{"compound": "In4NAs2P", "space_group": "#160", "method": "r2SCAN+SOC", "enthalpy of formation [eV/atom]": -0.14}